Calculated properties

compound	symmetry	functional	result
WNbTa4	C2/m	r2SCAN	average DOS within approximately ±0.4 eV of the Fermi level 1.108 states/eV per atom; highest phonon frequency at q = 0 for the cell used in the calculation 209.7 cm-1; ΔH_mix relative to Ta5W (C2/m) and Nb5W (C2/m) -6.019 meV/atom
GaPd2Pt	Fmmm	HSE06	average DOS within approximately ±0.4 eV of the Fermi level 0.356 states/eV per atom